## monoclinic As2Se3 (C2/m, monoclinic), O_Se, 4i lattice site, nearest-neighbour shell of 3 As atoms, mean separation 2.64 Å
HSE06 results
remark: a lower state may be missing; this method missed its lab check
E(-2/0) - E_VBM: 0.67 eV
E_CBM - E(-2/0): 0.35 eV

## iPrOH adsorbed on bare RuO2(110), molecular adsorption, coverage 0.85 nm⁻²
r²SCAN+rVV10 results
remark: the slab's magnetism is unchecked; the slab's magnetism is probably much exaggerated
E_def(surface): 0.12 eV
adsorbate contribution to the deformation energy: 0.17 eV
interaction energy of adsorbate and substrate frozen in their adsorbed geometries: -2.19 eV
nonlocal dispersion component of E_ads: -0.42 eV

## solid Rh(acac)(C2H4)2, molecular crystal, space group Pnma, 4 formula units per primitive cell
PBE0-D4//rev-vdW-DF2 results
remark: the same calculation in rev-vdW-DF2 missed its lab check on differences between like compounds; melting and decomposition are ignored; this method overstates metal-organics' vapor pressures, on average over tenfold
log10 of the 25 °C saturation vapor pressure in Pa: 0.0
log10 of the 50 °C saturation vapor pressure in Pa: 1.2
log10 of the 100 °C saturation vapor pressure in Pa: 3.2
log10 of the 150 °C saturation vapor pressure in Pa: 4.7
temperature giving 1 Torr saturation vapor pressure over the solid: 344 K

## the gas-phase dissociation Mo(NtBu)F2⁺ → MoF2⁺ + NtBu
ωB97M-V//ωB97X-D3(BJ) results
remark: not checked against measurements
0 K dissociation energy: 5.52 eV

## abstraction Ta(CH3)3Cl2(g) + SiH3(g) → Ta(CH3)3Cl(g) + SiH3Cl(g)
transition-state theory with Eckart tunneling on PW6B95-D3(BJ)//ωB97X-D3(BJ) results
remark: not checked against measurements; part of the path wasn't followed, so the barrier may be higher; overstated, as the saddle lies below the reactants; strong spin-orbit coupling is left out
log10 of the bimolecular rate constant in cm³/(molecule·s) at 100 °C (high-pressure limit): -11.0
log10 of the bimolecular rate constant in cm³/(molecule·s) at 200 °C (high-pressure limit): -11.5
log10 of the bimolecular rate constant in cm³/(molecule·s) at 300 °C (high-pressure limit): -11.7
log10 of the bimolecular rate constant in cm³/(molecule·s) at 400 °C (high-pressure limit): -11.9

## gaseous Ni(OH)(acac), name: (acetylacetonato)(hydroxo)nickel
ωB97M-V//ωB97X-D3(BJ) results
remark: the singlet is spin-contaminated, so the true gap may differ much
singlet–triplet electronic energy gap (E_S − E_T): 0.42 eV

## O-segregated Ir(111)/Ti(0001) coincidence interface, area per solute 1.02 nm², surface cell ratio 16:13, relative rotation 13.9°, residual Ti strain 2.7% / 2.7%
RPBE results
remark: not checked against measurements; an idealized interface, with no sites tried inside the Ti; the interface's composition is only metastable; a lower structure may exist; a lower, rearranged form isn't counted
solute binding energy at the most stable site relative to a substitutional site in bulk Ir, negative if bound: -6.29 eV

## the reaction CCHCHCHCHC* → CHCHCHC* + CHC* on Si-terminated C54-TiSi2(111)
harmonic transition-state theory on optB88-vdW//rev-vdW-DF2 results
remark: the same calculation in rev-vdW-DF2 missed its lab check on barriers; the surface itself rearranges; the barrier may be far too high, as the path may not begin at the reactant's lowest pose
log10(k_rev/s⁻¹) at 300 °C, per site at unit coverages: 6.4

## the gas-phase dissociative ionization e⁻ + FSO3H → OSFO2 + H⁺ + 2 e⁻, parent molecule: fluorosulfonic acid
ωB97M-V//ωB97X-D3(BJ) results
remark: not checked against measurements
minimum energy thermochemically required for the reaction at 0 K: 18.15 eV

## near-interface V_N in a SiO2/Si3N4 stack, 0.7 Å deep in the a-Si3N4 layer measured from interface 1, bonded to 3 Si
TASK results
remark: one site in one model; a metastable level in HSE06; the defect moves or rebonds away from this site; the same calculation in HSE06 missed its lab check
defect level (+1/0) above E_V of a-Si3N4: 2.62 eV

## O vacancy near the interface of monoclinic HfO2 with its (001) face on amorphous SiO2, 0.2 Å into the monoclinic HfO2 from interface 1, at a site bonded to 2 Hf + 1 Si
HSE06 results
remark: one site in one model; this method missed its lab check
spacing of the (q/q−1) and (q+1/q) charge transition levels, U_eff = ε(q/q−1) − ε(q+1/q), at q = 0: 2.66 eV
spacing of the (q/q−1) and (q+1/q) charge transition levels, U_eff = ε(q/q−1) − ε(q+1/q), at q = -1: 0.25 eV

## β-Mo2N(001) surface reaction Mo(NH2)I(ad) + H(ad) → Mo(NH2)(ad) + HI(ad) (Mo/N termination)
harmonic transition-state theory on RPBE//rev-vdW-DF2 results
remark: the program warned about an electronic state; a much lower path may exist; no saddle, and the path may rise further
log10 of the forward rate constant in s⁻¹ at 200 °C, per site at unit coverages: -22.2
log10 of the forward rate constant in s⁻¹ at 300 °C, per site at unit coverages: -16.2
log10 of the forward rate constant in s⁻¹ at 400 °C, per site at unit coverages: -12.0
log10(k_rev/s⁻¹) at 300 °C, per site at unit coverages: 5.9

## bcc Fe, Li_Fe
RPBE results
remark: this method missed its lab check
hydrostatic strain-induced shift in formation energy at ΔV/V = -1.5%: 19 meV
hydrostatic strain-induced shift in formation energy at ΔV/V = +1.5%: -26 meV
change in defect formation energy at -2% biaxial strain in the (110) plane: 20 meV
change in defect formation energy at +2% biaxial strain in the (110) plane: -44 meV
formation energy change ΔE_form (uniaxial stress ∥ [100], -1% strain): 2 meV
formation energy change ΔE_form (uniaxial stress ∥ [100], +1% strain): -6 meV

## dried amorphous SiO2, with strained, exposed Si and 1.4 free OH per nm², surface O atom (bonded to H and Si; donating an H bond to O; 2.5 Å below the adsorbate-free surface's top heavy atom) beside reacted CF3COOH (split into C2F3O2 (on Si) and H (on O)), coverage 0.69 per nm²
r²SCAN ΔSCF on r²SCAN+rVV10 geometries results
remark: its lab check passed, but had no case like this; one small patch, and a learned potential made the glass; the surface is metastable, as it has a lower form; other products may be lower
O 1s binding energy (referenced to the vacuum level of the adsorbate-free surface, calibrated to one measured line): 537.89 eV
O 1s binding energy shift relative to the substrate peak: -0.28 eV
O 1s BE shift from the substrate line (initial-state part only): -0.43 eV
O 1s core-level shift from the substrate line (final-state part only): 0.15 eV

## Mo(110) with no preadsorbed species, band of the in-plane vibration of H bonded to three Mo (mixed with the up-and-down vibration of H bonded to three Mo; 4 modes per cell) at the reacting site after the step H2 → H* + H* (H2 dissociates at a bond to H), 1.1 nm² surface cell
r²SCAN+rVV10 results
remark: not checked against measurements; the product may have lower forms
per-cell infrared absorption intensity for light polarized normal to the surface: 0.7 km/mol

## bare Ir(111), Cl atom (bonded to Si, and to Ir of the surface; one of 3 alike) of intact adsorbed SiCl4, coverage 0.98 per nm²
PBEsol ΔSCF on r²SCAN+rVV10 geometries results
remark: its lab check passed, but had no case like this; at best metastable, as a reacted form is lower
chlorine 2p3/2 electron binding energy below the Fermi level after calibration against a single experimental peak: 198.40 eV

## monoclinic (P21/c) HfO2 with Sr on 6.25% of the cation sites and compensating vacancies on 3.12% of the O sites, stress-free, one quasi-random Hf30Sr2O62 cell
LDA results
direction-averaged clamped-strain static permittivity: 18.4
lowest principal low-frequency permittivity at constant strain, electronic plus ionic: 15.0
intermediate principal value of the clamped static dielectric tensor: 18.7
ε_max^S (static, largest principal value): 21.6

## wurtzite GaN, Mn_Ga, charge +2, spin 1, about C3v symmetry, nucleus: Ga with 4 N at 1.93 to 2.04 Å, 3.21 Å from the atom with the most spin, mean of 3 alike
PBEsol on HSE06 geometries results
⁶⁹Ga quadrupolar coupling constant C_Q: 27.9 MHz
spin density integrated over the atom's Voronoi cell: 0.010 electrons

## solid Mo(C10H16Si)(CO)3 (C10H16Si has SMILES Cc1ccc([Si](C)(C)C)cc1), molecular crystal, space group P21/c, Z = 4 in the primitive cell, hypothetical structure based on the Cr analogue
rev-vdW-DF2 results
remark: this method missed its lab check on differences between like compounds; this functional's sublimation energies depend on the pseudopotentials
vibrationless sublimation energy Δ_subE at 0 K: 122.9 kJ mol⁻¹
Δ_subH at 298 K (approximated by static Δ_subE − 2RT): 118.0 kJ mol⁻¹
E_coh (relative to isolated molecules at the in-crystal geometry): 126.8 kJ mol⁻¹
molecular relaxation energy (gas-phase minimum minus isolated molecule at its crystal geometry): -3.9 kJ mol⁻¹

## COOH* → CO* + OH* on Ni(111)
rev-vdW-DF2 results
C–O distance in the transition state, breaking bond: 1.76 Å
TS imaginary mode frequency with a frozen slab (absolute value): 295 cm⁻¹
Q_ads^TS (Bader, net): -0.48 e
zero-point energy correction to the forward activation energy: -0.08 eV

## low-density amorphous InGaZnO4 (4.75 g/cm³) containing one interstitial O2 molecule, site: beside a void, form at q = 0: triplet O2, metal bonds: none on the first O, Zn at 2.45 Å on the second O
HSE06 (relaxed in HSE06) results
remark: a learned potential made the glass; not checked against measurements, and a related check on crystals missed; one site in one model; includes a lasting rearrangement of the glass
E_CBM - E(-2/-1): 0.00 eV

## NiAs-type PbPt, structure optimized with r2SCAN
LAK results
ballistic conductance per unit area across the (0001) plane: 0.597 ×10¹⁵ S/m²
ballistic conductance per unit area across the (10-10) plane: 0.806 ×10¹⁵ S/m²
ballistic conductance per unit area across the (11-20) plane: 0.801 ×10¹⁵ S/m²
ballistic conductance per unit area across the (10-11) plane: 0.733 ×10¹⁵ S/m²

## aqueous [Co(H2O)6]³⁺, octahedral, singlet
ωB97M-V/SMD//B3LYP-D4 with 12 explicit outer waters results
mean total outer-water charge ⟨Q_IAO⟩: 1.02 e

## TiN(111) with a full layer of O in place of the next N layer, with adsorbed O2, molecular adsorption, coverage 1.08 nm⁻²
rev-vdW-DF2 results
remark: not checked against measurements; an idealized termination; at best metastable, as a reacted form is lower in r2SCAN+rVV10; a bond of the surface opens
adsorption energy, defined as E(adsorbate/surface) − E(surface) − E(free adsorbate): -2.08 eV